{"formula": "Os2LaB2", "sg": "P6_222", "case": "(10-10) slab", "xc": "r2SCAN+rVV10", "surface energy [J/m2]": 2.01}
{"formula": "BeZnSi2N4", "sg": "Pc", "case": "(110) slab", "xc": "DFT-r2SCAN", "remark": "may be polar", "surface energy [J/m2]": 2.41}
{"formula": "TiO2", "sg": "P2_1/m", "case": "(100) slab", "xc": "DFT-r2SCAN", "surface energy [J/m2]": 0.43, "lab value": "TiO2 (rutile, P42/mnm): mean surface energy 2.2 J/m² (anhydrous surface)"}
{"formula": "Rh2FeMg", "sg": "Fm-3m", "case": "(331) slab", "xc": "DFT-r2SCAN", "surface energy [J/m2]": 2.11}